crystal & system & method & remark & result \\
\hline
a Si dangling bond (backed by two Si and one O) near the interface of SiO2 on Si(001) & 1.2 Å into the Si from interface 1, total charge 0, reaction: Si-H + HCl → Si-Cl + H2 & r2SCAN + harmonic transition-state theory & one path at one site in one model; the reactants have a lower arrangement; only H's modes are counted; no tunnelling; not checked against measurements & forward kinetic isotope effect, k$_{H}$/k$_{D}$, at 125 °C 1.7; forward kinetic isotope effect, k$_{H}$/k$_{D}$, at 400 °C 1.5 \\
threefold-coordinated Si atom with one dangling bond and three Si neighbours, near the interface between Al$_{2}$O$_{3}$ and Si(001) & 0.9 Å into the Si from interface 1, the upper (001) face of Si against Al2O3, total charge -1, reaction: Si-H + H in a bond of the channel → bare Si + H2 & r2SCAN + harmonic transition-state theory & one path at one site in one model; the bonds that change differ from those named; only H's modes are counted; no tunnelling; the same calculation in HSE06 missed its lab check & forward kinetic isotope effect, k$_{H}$/k$_{D}$, at 125 °C 3.0; forward kinetic isotope effect, k$_{H}$/k$_{D}$, at 400 °C 2.0 \\
As–As bonded As dangling bond with two further Ga back-bonds, close to the Al$_2$O$_3$-on-As-terminated GaAs(001) interface & 1.2 Å into the GaAs from interface 1, the upper As-terminated (001) face of GaAs against Al2O3, total charge 0, reaction: As-H → bare As + H on a nearby anion & r2SCAN + harmonic transition-state theory & one path at one site in one model; only H's modes are counted; no tunnelling; not checked against measurements & forward kinetic isotope effect, k$_{H}$/k$_{D}$, at 125 °C 2.2; forward kinetic isotope effect, k$_{H}$/k$_{D}$, at 400 °C 1.7; KIE (k$_{H}$/k$_{D}$) of the reverse reaction at 125 °C 5.3; KIE (k$_{H}$/k$_{D}$) of the reverse reaction at 400 °C 2.8 \\
regular C-O bond near the interface of SiO$_{2}$ on 4H-SiC(1$\bar{1}$00) & 0.4 Å into the amorphous SiO2 from interface 1, total charge 0, reaction: C-O + HF → C-F + H-O & r2SCAN + harmonic transition-state theory & one path at one site in one model; may include a change elsewhere in the stack; only H's modes are counted, with one too many at the saddle; no tunnelling; not checked against measurements & forward kinetic isotope effect, k$_{H}$/k$_{D}$, at 125 °C 1.0; forward kinetic isotope effect, k$_{H}$/k$_{D}$, at 400 °C 1.0; KIE (k$_{H}$/k$_{D}$) of the reverse reaction at 125 °C 1.2; KIE (k$_{H}$/k$_{D}$) of the reverse reaction at 400 °C 1.1 \\
Si DB backed by three N atoms near the GaN(1$\bar{1}$00)/Si$_{3}$N$_{4}$ interface & 4.5 Å into the amorphous Si3N4 from interface 1, total charge 0, reaction: Si• + H2 → Si-H + H & r2SCAN + harmonic transition-state theory & one path at one site in one model; the released atom ends up bonded, not free; only H's modes are counted; no tunnelling; not checked against measurements & forward kinetic isotope effect, k$_{H}$/k$_{D}$, at 125 °C 5.1; forward kinetic isotope effect, k$_{H}$/k$_{D}$, at 400 °C 2.9 \\
O vacancy near the interface of HfO$_{2}$/SiO$_{2}$ on the Si(110) substrate & 0.4 Å into the amorphous SiO2 from interface 3, the second interface of SiO2 with HfO2, total charge 0, reaction: Si-Si + H2 → Si-H + H-Si & r2SCAN + harmonic transition-state theory & one path at one site in one model; the reactants have a lower arrangement; only H's modes are counted; no tunnelling; not checked against measurements & forward kinetic isotope effect, k$_{H}$/k$_{D}$, at 125 °C 2.7; forward kinetic isotope effect, k$_{H}$/k$_{D}$, at 400 °C 2.3 \\
an O vacancy near the interface of orthorhombic Hf0.5Zr0.5O2(100) on amorphous SiO2 & 3.0 Å into the orthorhombic Hf0.5Zr0.5O2 from interface 1, total charge +2, reaction: H in the O vacancy + H on a nearby anion → the vacancy + H2 & r2SCAN + harmonic transition-state theory & one path at one site in one model; the reactants have a lower arrangement; only H's modes are counted; no tunnelling; not checked against measurements & forward kinetic isotope effect, k$_{H}$/k$_{D}$, at 125 °C 2.6; forward kinetic isotope effect, k$_{H}$/k$_{D}$, at 400 °C 1.9 \\
an O vacancy near the interface of amorphous HfO2 on amorphous SiO2 (model 2) & 5.4 Å into the amorphous HfO2 from interface 1, total charge 0, reaction: among the atoms of the O vacancy + H2, a step that breaks Hf-H, Hf-H, Hf-H and Hf-O and forms Hf-H, Hf-H, Hf-O, Hf-H and Hf-O & r2SCAN + harmonic transition-state theory & one path at one site in one model; a more direct path may be much lower; only H's modes are counted, with one too many at the saddle; no tunnelling; not checked against measurements & forward kinetic isotope effect, k$_{H}$/k$_{D}$, at 125 °C 1.0; forward kinetic isotope effect, k$_{H}$/k$_{D}$, at 400 °C 1.0; KIE (k$_{H}$/k$_{D}$) of the reverse reaction at 125 °C 1.0; KIE (k$_{H}$/k$_{D}$) of the reverse reaction at 400 °C 1.0 \\